First-principles data

1. C1 Sc1 Ta1 [P-3m1]: r2SCAN+rVV10 maximum atomic magnetic moment μ_max 0.09 μB, magnetic polarization J 0.00 T, Fermi-level spin polarization magnitude 0.00 %, energy advantage of parallel spin alignment over the best alternative arrangement -24 meV per magnetic atom
2. HfAu2 [Immm]: DFT (r2SCAN) (remark: the magnetic order is undecided) maximum atomic magnetic moment μ_max 0.10 μB, magnetic polarization J 0.04 T, Fermi-level spin polarization magnitude 23 %